Simulation summary

At the r2SCAN+rVV10 level, Au substituting for Ni (site 3 of 3) in PtNi3O6 (R3) (1 in 12) shows a substitution energy of 3.97 eV.
According to DFT-HSE06, the (110) surface of CoPd3 (#123) (3.8 Å film) (remark: doubtful) has a spin polarisation near the Fermi level of -50.45 %.
At the DFT (LDA) level, the (110) surface of Ca2LaCu (P4mm) (7.6 Å film) shows an average DOS within approximately ±0.2 eV of the Fermi level of 1.393 states/eV per atom.
At the r2SCAN+D3(BJ) level, NbWSe4 (#51) shows a ρ_calc of 7.725 g/cm3, an average nearest-neighbor distance ⟨dNN⟩ of 2.542 Å, a unit cell dimension a of 12.90 Å, a unit cell dimension b of 3.375 Å, a lattice parameter c of 5.851 Å and a mean separation ⟨d⟩ between tungsten and its 6 closest neighbors of 2.543 Å.